Simulation summary

DFT-r2SCAN predicts that Pr2CuSi2 [C2/m, No. 12] has a volume per atom of 22.3 Å³/atom.
DFT-r2SCAN gives Y2Ag3 [I4/mmm, No. 139] a magnetization M of 0.00 μB/atom.
Boltzmann equation in r2SCAN gives Os2Sn3 [Pbcn, No. 60] a wave-like tunneling fraction of the lattice thermal conductivity at 300 K from the Boltzmann transport equation with r2SCAN of 17.57 %, a highest-to-lowest directional ratio of lattice thermal conductivity κ_l at 300 K obtained by solving the BTE with r2SCAN force constants of 1.21, a κ_lat along the lowest-conductivity axis (T = 300 K, BTE, r²SCAN) of 1.86 W/(m K), an average frequency-normalised phonon linewidth at 300 K (Boltzmann transport, r2SCAN) of 1.38 % and a r2SCAN direction-averaged lattice thermal conductivity κ_L at 300 K of 2.05 W/(m K).
r2SCAN+U, with HSE06's ε∞ gives BiCoO(AsO4) [P-1, No. 2] a highest optical phonon frequency for q → 0 including the nonanalytic term of 879 cm-1 and a dielectric factor 1/ε∞ − 1/ε0 in the Fröhlich coupling of 0.171.
DFT-PBEsol gives half-Heusler LaPdBi (temperature: 300) a phonon thermal conductivity κ_ph in the best heat-conducting direction at 300 K (Boltzmann transport, PBEsol functional) of 3.52 W/(m K), a PBEsol-BTE mean phonon thermal conductivity at 300 K neglecting phonon-isotope scattering of 3.56 W/(m K), a τ_4ph⁻¹/τ_tot⁻¹ of heat-carrying modes (300 K, BTE, PBEsol) of 12.5 %, a MFP above which phonons contribute half of κ_L at 300 K from the Boltzmann transport equation with PBEsol of 21.7 nm, an a-axis lattice thermal conductivity at 300 K (BTE, PBEsol) of 3.52 W/(m K) and a κ_L along b at 300 K (BTE, PBEsol) of 3.52 W/(m K).
Boltzmann equation in r2SCAN+rVV10 gives bismuth oxysulphide [Pnnm, No. 58] a wave-like tunneling fraction of the lattice thermal conductivity at 300 K from the Boltzmann transport equation with r2SCAN of 16.60 %, a highest-to-lowest directional ratio of lattice thermal conductivity κ_l at 300 K obtained by solving the BTE with r2SCAN force constants of 1.90, a κ_lat along the lowest-conductivity axis (T = 300 K, BTE, r²SCAN) of 1.20 W/(m K), an average frequency-normalised phonon linewidth at 300 K (Boltzmann transport, r2SCAN) of 6.44 % and a mean κ_lat at T = 300 K obtained by solving the phonon Boltzmann equation with r2SCAN force constants of 1.89 W/(m K).
DFT-r2SCAN gives CaNiRuB2 [I-4m2, No. 119] a volumetric mass density of 5.36 g/cm^3, an E_hull (compound itself excluded from the hull) of -38 meV atom⁻¹, a cohesive energy per atom of 5.54 eV atom⁻¹ and a DOS at the Fermi level of 0.14 per eV per atom.
TASK predicts that SrMg2P2 [P-3m1, No. 164] has a calculated difference between the minimum direct gap and the fundamental gap with the TASK functional of 0.81 eV.
DFT-r2SCAN predicts that ZrCoGa [P-62m] has a proportion of the positive part of the thermal expansion coefficient α at 300 K cancelled by phonons with Grüneisen parameter γ < 0, from the r2SCAN functional of 0.00 % and a fully quasi-harmonic mean linear thermal expansivity at T = 300 K computed with r2SCAN of 10.5 ppm/K.
DFT-r2SCAN gives Cs2Ba(TeO3)2 [R-3m, No. 166] a volumetric mass density of 4.83 g/cm^3, an E_hull (compound itself excluded from the hull) of 31 meV atom⁻¹ and a cohesive energy per atom of 4.07 eV atom⁻¹.
r2SCAN+rVV10 gives calcite-type aluminium orthoborate a volumetric mass density of 3.63 g/cm^3, an E_hull (compound itself excluded from the hull) of -21 meV atom⁻¹ and a cohesive energy per atom of 6.71 eV atom⁻¹.
DFT-HSE06 predicts that NaAcS2 [R-3m, No. 166] has a calculated E_g (direct) of 4.04 eV, a calculated E_g (with SOC) of 3.68 eV, a volumetric mass density of 4.76 g/cm^3 and an E_hull (compound itself excluded from the hull) of 8 meV atom⁻¹.
r2SCAN+rVV10 gives LiMgInO3 [Imm2, No. 44] a magnetization M of 0.00 μB/atom.
r2SCAN+U with the gap of HSE06, with independent particles predicts that BiCrO3 [Pnma] (gap: HSE06, wavelength: 193, period: 100, width: 30, height: 225) has a refractive index n of the film at 193 nm of 2.96 and an extinction coefficient κ of the film at a wavelength of 193 nm of 1.81.
DFT-r2SCAN gives Ag2Au3Zn3 [P4mm] a bulk modulus B of 125 GPa.
r2SCAN, for the best-conducting or the mean polarisation gives Nb3Mo3Al2 [R32, No. 155] (remark: above a zero of ε1 at 1.58 eV that is too damped to count) a lowest plasmon resonance energy (max-conductivity or avg. polarization) of 20.28 eV.